Calculated properties

When Sr2ICl3 [R3m] is calculated with r2SCAN+rVV10, the density ρ is 3.50 g cm⁻³, the decomposition energy (negative if stable) is 50 meV per atom and the atomisation energy per atom is 4.20 eV per atom.